First-principles data

When Mn3Si in Pm-3n is calculated with r2SCAN meta-GGA, the single-crystal elastic constant C11 is 226 GPa, the single-crystal elastic constant C12 is 8.2 GPa and the single-crystal elastic constant C44 is 75.8 GPa.

When SrP2O6 in P21/c is calculated with r2SCAN meta-GGA, the E_form is -2.74 eV per atom. In experiments on SrP2O6 (phase not stated), the formation enthalpy is -587.5 kcal/mol (derived from vapour pressure data, Knudsen effusion).

We ran r2SCAN meta-GGA on WAs2 in C2/m and found that its Vzz(W) is -14.6 ×10²¹ V/m² and its W quadrupolar asymmetry parameter ηQ is 0.92.

We ran r2SCAN meta-GGA on CuNiMnS4 in Imma and found that its size of the Ni NMR quadrupolar coupling CQ is 8.44 MHz, its highest Ni NQR frequency is 4.55 MHz, its Vzz(Mn) is -2.39 ×10²¹ V/m², its Mn quadrupolar asymmetry parameter ηQ is 0.04, its size of the Mn NMR quadrupolar coupling CQ is 19.1 MHz and its highest Mn NQR frequency is 5.72 MHz.

When Sc4NiRh2Au in R-3m is calculated with r2SCAN meta-GGA, the ρλ along the worst axis is 9.28 ×10⁻¹⁶ Ω m².

When Cs3Nd2TbTe6 in C2/m is calculated with r2SCAN+rVV10 (remark: 4f levels left out), the formation energy relative to the convex hull is 2 meV per atom, the density is 5.52 g cm⁻³ and the DFT+SOC formation energy is -1.666 eV per atom.

We ran r2SCAN meta-GGA on MgAg5 in Cmmm and found that its average volume of magnesium atoms by Bader partitioning is 6.2 Å3 and its average volume of silver atoms by Bader partitioning is 19.6 Å3.

We ran r2SCAN+U on Cu2FeIrO4 in P-3m1 and found that its Curie–Weiss temperature is -76 K.